Computed values

| Compound | Symmetry | System | Functional | Remark | Result |
|---|---|---|---|---|---|
| (110) tetragonal Pt3Au surface | P4/mmm | 5.9 Å film | DFT (PBEsol) | - | density of states within about 0.2 eV of the Fermi energy 1.466 states/eV per atom |
| (110) tetragonal TaNbMoMn surface | P4mm | 11.0 Å film | MS0 | doubtful: the cells may be in different spin or electronic states, so their differences needn't come from the stated change | density of states within about 0.2 eV of the Fermi energy 0.830 states/eV per atom |
| YPt2Cu2 | I4/mmm | - | r2SCAN+SOC | - | density of states within about 0.2 eV of the Fermi energy 0.327 states/eV per atom |
| monoclinic Ca2Pd2Bi | C2/c | - | r2SCAN meta-GGA | - | density of states within about 0.2 eV of the Fermi energy 0.414 states/eV per atom |
| (10-11) hexagonal YNi6Ge6 surface | P6/mmm | 3.8 Å film | r2SCAN meta-GGA | - | density of states within about 0.2 eV of the Fermi energy 0.563 states/eV per atom |
| V9Ir | C2/m | (100) surface, 18.0 Å film | vdW-DF2 | - | density of states within about 0.2 eV of the Fermi energy 1.284 states/eV per atom |
| (101) tetragonal Ta2VMo3 surface | P4/mmm | 6.0 Å film | HSE06 hybrid DFT | - | density of states within about 0.2 eV of the Fermi energy 0.716 states/eV per atom |
| Pt4In | - | (100) slab, about 9 Å thick ({310} on the underlying cubic axes), with Pd for the outermost Pt | optB86b-vdW | - | density of states within about 0.2 eV of the Fermi energy 0.852 states/eV per atom |
| (10-10) hexagonal RhAl2 surface | P-62m | 18.4 Å film | r2SCAN meta-GGA | - | density of states within about 0.2 eV of the Fermi energy 0.349 states/eV per atom |
| orthorhombic TiPt5 | Cmmm | - | r2SCAN+SOC | - | density of states within about 0.2 eV of the Fermi energy 0.742 states/eV per atom |
| (010) orthorhombic AgCu5 surface | Amm2 | 3.9 Å film | r2SCAN meta-GGA | - | density of states within about 0.2 eV of the Fermi energy 0.281 states/eV per atom |
| cubic Pu3Ga | Pm-3m | - | DFT (PBEsol) | not the ground state | density of states within about 0.2 eV of the Fermi energy 3.125 states/eV per atom; Fermi velocity averaged over the Fermi surface 1.172 10⁵ m/s; spin polarisation in the vicinity of the Fermi level 73.70 %; largest atomic spin magnetic moment 4.986 Bohr magnetons |
| (001) orthorhombic NbRuP surface | Pnma | 7.1 Å film | r2SCAN meta-GGA | - | density of states within about 0.2 eV of the Fermi energy 0.757 states/eV per atom |
| (010) monoclinic Ag2Te2S surface | C2/m | 8.5 Å film | r2SCAN meta-GGA | - | density of states within about 0.2 eV of the Fermi energy 0.395 states/eV per atom |
| Pd2P | Fm-3m | (111) surface, 9.8 Å film | AM05 | - | density of states within about 0.2 eV of the Fermi energy 0.571 states/eV per atom |
| Co6Pd | I4/mmm | - | N12 | - | density of states within about 0.2 eV of the Fermi energy 1.202 states/eV per atom; spin polarisation in the vicinity of the Fermi level -77.43 %; largest atomic spin magnetic moment 1.677 Bohr magnetons |